Sc₂PdCuIn₄ (#38) by DFT-r2SCAN => interband ε2 (3 eV) 20, interband ε2 (5 eV) 8.0
Ni₃Te₂Se₄ (#12) by DFT-r2SCAN => shear modulus 41.4 GPa, Young's modulus 104 GPa, Poisson ratio 0.26, density 7.03 g/cm³, hydrostatic bulk modulus 72.7 GPa, universal anisotropy index 0.28